Computed values

Task: estimate the HSE06 hybrid DFT result for orthorhombic Nb<sub>6</sub>PbS<sub>16</sub> (No. 38) (under an applied pressure of 2 GPa).
Answer: V/N 21.8 A^3/atom